Computed values

formula & space group & system & theory & remark & result \\
\hline
Ag (silver) & Fm-3m & free-standing (111) nanofilm (thickness 0.71 nm), 3 atomic layers, with 6.9 F atoms/nm² adsorbed in an ordered layer on the top face, 300 K, current along [10-1] & PBEsol on rescaled r2SCAN geometries & not checked against measurements & ballistic conductance per width 5.55 G₀/nm; ballistic conductance per cross-sectional area 0.612 ×10¹⁵ S/m²; ratio to the bulk's ballistic conductance per area 0.662; ratio to the bulk's conductivity (at the same constant relaxation time) 0.486; ratio to the clean film's ballistic conductance (along the same crystal direction) 0.620 \\
TaN (tantalum nitride) & P-6m2 & free-standing (0001) nanofilm (thickness 3.03 nm), 21 atomic layers, both faces Ta-terminated, 300 K, current along [11-20] & PBEsol on rescaled r2SCAN geometries & not checked against measurements; functionals differ widely on its moments & ballistic conductance per width 9.59 G₀/nm; ballistic conductance per cross-sectional area 0.246 ×10¹⁵ S/m²; ratio to the bulk's ballistic conductance per area 5.31; ratio to the bulk's conductivity (at the same constant relaxation time) 4.89 \\
TiSi2 (titanium disilicide) & Fddd & free-standing (111) nanofilm (thickness 0.87 nm), with a the shortest axis and c the longest, 14 atomic layers, both faces Si-terminated and cut 0.28 Å above the next Si layer, with 4.4 H atoms/nm² adsorbed in an ordered layer on the top face, 300 K, current along [10-1] & r2SCAN & not checked against measurements & ballistic conductance per width 3.81 G₀/nm; ballistic conductance per cross-sectional area 0.340 ×10¹⁵ S/m²; ratio to the bulk's ballistic conductance per area 0.583; ratio to the bulk's conductivity (at the same constant relaxation time) 0.360 \\
Os (osmium) & P63/mmc & free-standing (0001) nanofilm (thickness 1.08 nm), 5 atomic layers, with 7.7 F atoms/nm² adsorbed in an ordered layer on the top face, 300 K, current along [1-100] & RPBE on rescaled r2SCAN geometries & not checked against measurements & ballistic conductance per width 17.7 G₀/nm; ballistic conductance per cross-sectional area 1.26 ×10¹⁵ S/m²; ratio to the bulk's ballistic conductance per area 1.12; ratio to the bulk's conductivity (at the same constant relaxation time) 0.802; ratio to the clean film's ballistic conductance (along the same crystal direction) 0.815 \\
ZrN (zirconium nitride) & Fm-3m & free-standing (110) nanofilm (thickness 1.13 nm), 7 atomic layers, 300 K, current along [001] & RPBE on rescaled r2SCAN geometries & not checked against measurements & ballistic conductance per width 11.6 G₀/nm; ballistic conductance per cross-sectional area 0.789 ×10¹⁵ S/m²; ratio to the bulk's ballistic conductance per area 0.766; ratio to the bulk's conductivity (at the same constant relaxation time) 0.554; share of the ballistic conductance in the majority spin channel 50 % \\
Al3 Pt2 & P-3m1 & free-standing (10-10) nanofilm (thickness 2.99 nm), 25 atomic layers, both faces Al-terminated, 300 K, current along [1-210] & PBEsol on rescaled r2SCAN geometries & not checked against measurements & ballistic conductance per width 16.1 G₀/nm; ballistic conductance per cross-sectional area 0.418 ×10¹⁵ S/m²; ratio to the bulk's ballistic conductance per area 0.862; ratio to the bulk's conductivity (at the same constant relaxation time) 0.781 \\
Pt (platinum) & Fm-3m & free-standing (111) nanofilm (thickness 0.68 nm), 3 atomic layers, with 7.5 Cl atoms/nm² adsorbed in an ordered layer on the top face, 300 K, current along [1-21] & r2SCAN on rescaled PBEsol geometries & not checked against measurements; the adsorbed atoms are so close that they probably repel and overlap & ballistic conductance per width (Fermi level shifted by -0.2 eV) 13.3 G₀/nm; ballistic conductance per width (Fermi level shifted by -0.1 eV) 14.2 G₀/nm; ballistic conductance per width (Fermi level shifted by +0.1 eV) 12.3 G₀/nm; ballistic conductance per width (Fermi level shifted by +0.2 eV) 11.1 G₀/nm \\
PdSi (palladium monosilicide) & Pnma & free-standing (100) nanofilm (thickness 1.68 nm), 24 atomic layers, both faces Si-terminated and cut 0.97 Å above the next Pd layer, 300 K, current along [010] & RPBE on rescaled r2SCAN geometries & not checked against measurements & ballistic conductance per width (Fermi level shifted by -0.2 eV) 9.05 G₀/nm; ballistic conductance per width (Fermi level shifted by -0.1 eV) 8.71 G₀/nm; ballistic conductance per width (Fermi level shifted by +0.1 eV) 8.25 G₀/nm; ballistic conductance per width (Fermi level shifted by +0.2 eV) 8.36 G₀/nm \\